We ran PBEsol+D3(BJ) on CdSn5O6 (P4mm, #99) (remark: doubtful: it includes the strain energy of another functional's geometry) and found that its formation energy is -1.26 eV per atom.

We ran MACE-MPA-0 (machine-learned potential) on HfGeN2 (P4/nmm, #129) and found that its formation energy is -0.80 eV per atom.

When La2NiSiO6 (P4/mmm, #123) is calculated with PBE, the formation energy is -2.63 eV per atom.

When Ga3AlP2N2 (P3m1) is calculated with PBEsol, the formation energy is -0.30 eV per atom.

When SnGe3Si2N8 (Pm, #6) is calculated with SevenNet-0 (machine-learned potential), the formation energy is -0.33 eV per atom.

When CaAl2 (P6/mmm, #191) (started as P-3m1) is calculated with LDA (remark: doubtful: it includes the strain energy of another functional's geometry), the formation energy is -0.29 eV per atom. When CaAl2 (Fd-3m) is measured, the formation enthalpy is -100 kJ/mol.

When V3PtSi4 (Pm, #6) is calculated with PBEsol, the formation energy is -0.37 eV per atom.

We ran PET-OMat-S (machine-learned potential) on cubic Laves phase NaPt2 and found that its formation energy is -0.35 eV per atom.